{"formula": "Cs2Sn2Br2Cl3I", "sg": "Amm2", "xc": "PBEsol", "remark": "doubtful: the cell and its end members may not have kept one structure", "energy of mixing from Cs2Sn2Cl5I and Cs2Sn2Br5I in the Amm2 structure [meV/atom]": -2.067}
{"formula": "Cs2Sn2Br4ClI", "sg": "Amm2", "xc": "PBEsol", "remark": "doubtful: the cell and its end members may not have kept one structure", "energy of mixing from Cs2Sn2Cl5I and Cs2Sn2Br5I in the Amm2 structure [meV/atom]": -2.043}